First-principles data

Within optPBE-vdW, monoclinic Nb8NiPt3 (C2/m, #12) is found to have a density of states within about 0.4 eV of the Fermi energy of 0.825 states/eV per atom and an enthalpy of mixing ΔH_mix from the Fmmm end members Nb2Pt and Nb2Ni of -4.018 meV atom⁻¹.
Within HSE, Ag substituting for Zn (6-fold site) in Ca3PtZn8 (R-3m) (1 in 32) is found to have a density of states within about 0.4 eV of the Fermi energy of 0.370 states/eV per atom.
An Ag dopant on a Li site (Ag_Li) in cubic LaLi3Nb4O12 (Im-3, #204) (1 in 6) was studied in LDA, where its density of states within about 0.4 eV of the Fermi energy equals 0.196 states/eV per atom.
A Hf dopant on an Y site (Hf_Y) (site 1 of 2) in hexagonal AsPtY (P6_3/mmc, #194) (1 in 12) was studied in HSE12s, where its density of states within about 0.4 eV of the Fermi energy equals 0.228 states/eV per atom.
A neutral U vacancy in U2Ir2Sn (P4/mbm) (30-atom cell) was studied in rVV10, where its density of states within about 0.4 eV of the Fermi energy equals 1.865 states/eV per atom, its degree of spin polarisation around EF equals 33.58 %, its total spin magnetic moment of the cell equals 7.718 Bohr magnetons and its highest spin magnetic moment among all atomic sites equals 0.961 Bohr magnetons.
Mn2Fe5Co (R3m) was studied in optB88-vdW, where its density of states within about 0.4 eV of the Fermi energy equals 1.627 states/eV per atom.
orthorhombic Au2CuPd5 (Pbam, #55) was studied in GGA-PBEsol, where its density of states within about 0.4 eV of the Fermi energy equals 1.106 states/eV per atom.
Within HSE, cubic Mo5V3 (Im-3m, #229) is found to have a density of states within about 0.4 eV of the Fermi energy of 0.511 states/eV per atom.
Within HSE, monoclinic AuSn3 (C2, #5) is found to have a density of states within about 0.4 eV of the Fermi energy of 0.384 states/eV per atom.
Within HSE12s, tetragonal Al7Cu3Ru4 (P4/mmm, #123) is found to have a density of states within about 0.4 eV of the Fermi energy of 0.224 states/eV per atom, a Voigt–Reuss–Hill shear modulus of 102.9 GPa, a modulus of elasticity (Hill average) of 257.3 GPa, a C11 of 310.6 GPa, a C12 of 121.1 GPa and a C13 of 109.7 GPa.
rhombohedral In2S (R-3m, #166) was studied in GGA-PBEsol, where its density of states within about 0.4 eV of the Fermi energy equals 0.333 states/eV per atom.
Within LDA, a neutral H interstitial in NiGe2 (Fm-3m) (24-atom cell) is found to have a density of states within about 0.4 eV of the Fermi energy of 0.388 states/eV per atom.
A Mn dopant on an Al site (Mn_Al) in fluorite-type Al2Au (1 in 16) was studied in MS-B86bl, where its density of states within about 0.4 eV of the Fermi energy equals 0.324 states/eV per atom, its degree of spin polarisation around EF equals -2.42 %, its total spin magnetic moment of the cell equals 4.124 Bohr magnetons and its highest spin magnetic moment among all atomic sites equals 4.087 Bohr magnetons.
Within r²SCAN, a Zn dopant on a Co site (Zn_Co) in B2 CoSi (1 in 16) is found to have a density of states within about 0.4 eV of the Fermi energy of 0.537 states/eV per atom, a degree of spin polarisation around EF of -58.90 %, a total spin magnetic moment of the cell of 12.15 Bohr magnetons and a highest spin magnetic moment among all atomic sites of 0.924 Bohr magnetons.
A Br dopant on a Te site (Br_Te) (site 4 of 4) in trigonal AsSn4Te7 (P-3m1, #164) (1 in 21) was studied in rVV10, where its density of states within about 0.4 eV of the Fermi energy equals 0.460 states/eV per atom.
Within MGGAC, orthorhombic MoTaW6 (Cmmm, #65) is found to have a density of states within about 0.4 eV of the Fermi energy of 0.367 states/eV per atom.
Within GGA-PBEsol, a neutral Ge monovacancy (V_Ge) (next to 1 C) in monoclinic CGe3Sn2 (Cm, #8) (30-atom cell) (remark: doubtful: the average over energy may be far from the value at the Fermi level itself, and can even change the other way) is found to have a density of states within about 0.4 eV of the Fermi energy of 0.225 states/eV per atom.
Within r2SCAN+D3(BJ)-ATM, a neutral Te-on-Se antisite (Te_Se) (site 3 of 8) in trigonal ordered Hf0.8Zr0.2Se1.6Te0.4 (P3m1, #156) (45-atom cell) is found to have a density of states within about 0.4 eV of the Fermi energy of 0.167 states/eV per atom.
A neutral Mn monovacancy (V_Mn) (next to 4 Nb and 4 Ta) in tetragonal Mn3Nb2Ta (P4/mmm, #123) (24-atom cell) was studied in HSE12s, where its density of states within about 0.4 eV of the Fermi energy equals 0.305 states/eV per atom.
Within optB88-vdW, a neutral Se-on-Sn antisite (site 4 of 4) in Sn4S6SeTe (P3m1) (36-atom cell) is found to have a density of states within about 0.4 eV of the Fermi energy of 0.173 states/eV per atom.
A Cd dopant on a Co site (Cd_Co) in full-Heusler Co2FeGe (1 in 16) was studied in MS-B86bl, where its density of states within about 0.4 eV of the Fermi energy equals 0.619 states/eV per atom, its degree of spin polarisation around EF equals -48.90 %, its total spin magnetic moment of the cell equals 46.49 Bohr magnetons and its highest spin magnetic moment among all atomic sites equals 3.068 Bohr magnetons.
A Ni dopant on a Pd site (Ni_Pd) in padmaite (BiPdSe) (1 in 8) was studied in HSE, where its density of states within about 0.4 eV of the Fermi energy equals 0.343 states/eV per atom.
Bi4P3Se (Pm) was studied in LDA, where its density of states within about 0.4 eV of the Fermi energy equals 0.383 states/eV per atom.
Within HSE, tetragonal CdPt10SbSi2 (I4/mmm, #139) is found to have a density of states within about 0.4 eV of the Fermi energy of 0.208 states/eV per atom, a Voigt–Reuss–Hill shear modulus of 75.79 GPa, a modulus of elasticity (Hill average) of 203.9 GPa, a maximum zone-centre vibrational frequency of the computational cell of 376.1 1/cm, an enthalpy of mixing ΔH_mix from the P4/mmm end members Pt5CdSi and Pt5SbSi of -52.94 meV atom⁻¹ and a polycrystalline Poisson's ratio ν (Hill average) of 0.345.